gamma′-trinickel aluminide (ε_[001] = +2%, uniaxial) was studied in DFT-LDA (remark: without LO-TO splitting), where its highest optical phonon frequency at Γ equals 354 cm^-1.

Within r²SCAN+D3(BJ), rhombohedral Cu$_2$TeCl$_6$ [No. 148] (remark: without LO-TO splitting) is found to have a highest optical phonon frequency at Γ of 269 cm^-1.

Within DFT (PBEsol), orthorhombic YSc$_4$AlN$_6$ [No. 47] (remark: without LO-TO splitting) is found to have a highest optical phonon frequency at Γ of 676 cm^-1.

Within DFT (PBEsol), monoclinic ZnGaAlS$_2$O$_2$ [No. 5] (-1% equibiaxial strain in (001)) (remark: without LO-TO splitting) is found to have a highest optical phonon frequency at Γ of 697 cm^-1.

Within DFT (PBEsol), hexagonal HfZrCS [No. 187] (remark: without LO-TO splitting) is found to have a highest optical phonon frequency at Γ of 603 cm^-1.

hexagonal AlS (aluminium monosulfide) [No. 194] (under 6 GPa) was studied in r²SCAN+D3(BJ) (remark: without LO-TO splitting), where its highest optical phonon frequency at Γ equals 539 cm^-1.

Within DFT (PBEsol), orthorhombic SrAg$_2$PbGe [No. 44] (remark: without LO-TO splitting) is found to have a highest optical phonon frequency at Γ of 208 cm^-1.

CuAl2-type iron hemiboride (under 16 GPa) was studied in HSE03 (remark: without LO-TO splitting), where its highest optical phonon frequency at Γ equals 618 cm^-1.